With HSE06-D3(BJ)//r2SCAN+rVV10, we obtain for the ligand transfer O* + GeF4 → O-GeF3* + F*, which hands F to a top Zn atom (originally bonded to 3 O) on bare wurtzite ZnO(10-10) (1.34 nm² cell) (remark: not checked against measurements; a higher saddle may lie on the way; the saddle covers only a later part of the step) an activation barrier (from the adsorbed state) of 0.88 eV and a transition-state energy (relative to the separated reactants) of -1.64 eV.

With PBE0-D3(BJ) on r2SCAN+rVV10 geometries, we obtain for the reaction Ti-O + CH3OH → Ti-OCH3 + H-O of one molecule with one Ti-O bond in TiO2 in the amorphous state (at the bond with the lowest transition state found) (remark: barely checked against measurements; a learned potential made the glass; probably about 0.2 eV too low, to judge by coupled cluster on molecules; the search is unsure in glasses with a metal; the molecule may have easier ways to react; the attacked bond doesn't fully break) an activation barrier (from the molecule's lowest state beside the bond) of 0.22 eV.